Calculated properties

| formula | space group | case | method | remark | result |
|---|---|---|---|---|---|
| aluminum nitride | - | titanium on the aluminum site next to hydrogen at an interstitial site, total spin moment of 0 μB in the 0 charge state and 1 μB in the -1 charge state | DD-r2SCAN | such values missed their lab check | reorganisation energy λ for q = 0, starting at the q = -1 equilibrium geometry 0.80 eV; Huang–Rhys S of the final charge state 0 after a vertical transition at the geometry of charge state -1 9.1; effective phonon frequency ħΩ for charge state 0 in the 0/-1 configuration coordinate diagram 83 meV; reorganisation energy λ for q = -1, starting at the q = 0 equilibrium geometry 0.81 eV; Huang–Rhys S of the final charge state -1 after a vertical transition at the geometry of charge state 0 9.5; effective phonon frequency ħΩ for charge state -1 in the 0/-1 configuration coordinate diagram 79 meV |
| silicon | - | substitutional carbon dopant next to a substitutional antimony dopant, total spin moment of 0 μB in the +1 charge state and 1 μB in the 0 charge state | DFT (r2SCAN) | the pair isn't bound at some charges; such values missed their lab check | reorganisation energy λ for q = +1, starting at the q = 0 equilibrium geometry 0.40 eV; Huang–Rhys S of the final charge state +1 after a vertical transition at the geometry of charge state 0 11; effective phonon frequency ħΩ for charge state +1 in the +1/0 configuration coordinate diagram 36 meV; effective phonon frequency ħΩ for charge state 0 in the +1/0 configuration coordinate diagram 19 meV |
| zinc-blende GaAs | F-43m | Au on Ga's site, net spin 1 μB at charge -1 and 0 μB at charge -2 | DD-r2SCAN | such values missed their lab check | reorganisation energy λ for q = -1, starting at the q = -2 equilibrium geometry 0.11 eV; Huang–Rhys S of the final charge state -1 after a vertical transition at the geometry of charge state -2 8.3; effective phonon frequency ħΩ for charge state -1 in the -1/-2 configuration coordinate diagram 12 meV; reorganisation energy λ for q = -2, starting at the q = -1 equilibrium geometry 0.12 eV; Huang–Rhys S of the final charge state -2 after a vertical transition at the geometry of charge state -1 8.5; effective phonon frequency ħΩ for charge state -2 in the -1/-2 configuration coordinate diagram 13 meV |
| antiferrodistortive STO | - | gold on the titanium site, total spin moment of 0 μB in the -1 charge state and 1 μB in the -2 charge state | DFT (r2SCAN) | one charge is never the lowest (negative U); depends on the cell's size; may include a distortion of the host itself; from an extrapolated curve; such values missed their lab check | reorganisation energy λ for q = -2, starting at the q = -1 equilibrium geometry 0.99 eV; Huang–Rhys S of the final charge state -2 after a vertical transition at the geometry of charge state -1 28 |
| monoclinic hafnia | P2_1/c | nitrogen on the oxygen site next to nitrogen on the oxygen site, at O sites with 3 Hf neighbors (average 2.08 Å) and 3 Hf neighbors (average 2.08 Å), spin moment 1 μB in the +3 charge state and 2 μB in the +2 charge state, with the +2 charge state in a metastable structure | hybrid DFT (HSE06) | it has rearranged away from the named sites; such values missed their lab check | reorganisation energy λ for q = +3, starting at the q = +2 equilibrium geometry 1.49 eV; Huang–Rhys S of the final charge state +3 after a vertical transition at the geometry of charge state +2 41; effective phonon frequency ħΩ for charge state +3 in the +3/+2 configuration coordinate diagram 32 meV; reorganisation energy λ for q = +2, starting at the q = +3 equilibrium geometry 1.43 eV; Huang–Rhys S of the final charge state +2 after a vertical transition at the geometry of charge state +3 34; effective phonon frequency ħΩ for charge state +2 in the +3/+2 configuration coordinate diagram 38 meV |
| zinc(II) oxide | - | carbon on the oxygen site, overall spin moment 0 μB when the defect charge is +6, 1 μB when it is +5, metastable arrangement when it is +6 | HISS | one charge is never the lowest (negative U); an unsure charge correction; such values missed their lab check | reorganisation energy λ for q = +6, starting at the q = +5 equilibrium geometry 1.71 eV |
| cubic Y2O3 | Ia-3 | F on O's site, net spin 1 μB at charge 0 and 0 μB at charge -1, in a metastable form at charge -1 | DFT (r2SCAN) | a lower electronic state was found; one charge would lose its carrier to a band; such values missed their lab check | reorganisation energy λ for q = 0, starting at the q = -1 equilibrium geometry 0.80 eV; Huang–Rhys S of the final charge state 0 after a vertical transition at the geometry of charge state -1 19; effective phonon frequency ħΩ for charge state 0 in the 0/-1 configuration coordinate diagram 33 meV; reorganisation energy λ for q = -1, starting at the q = 0 equilibrium geometry 0.58 eV; Huang–Rhys S of the final charge state -1 after a vertical transition at the geometry of charge state 0 14; effective phonon frequency ħΩ for charge state -1 in the 0/-1 configuration coordinate diagram 29 meV |
| β-Si3N4 | P63/m | Ti on Si's site next to a vacancy of N, on the N site with 3 Si neighbours at a mean 1.73 Å, net spin 0 μB at charge +3 and 1 μB at charge +2, in a metastable form at charge +3 | DFT (r2SCAN) | one charge is never the lowest (negative U); one charge would lose its carrier to a band; from an extrapolated curve; such values missed their lab check | reorganisation energy λ for q = +3, starting at the q = +2 equilibrium geometry 1.20 eV; Huang–Rhys S of the final charge state +3 after a vertical transition at the geometry of charge state +2 38 |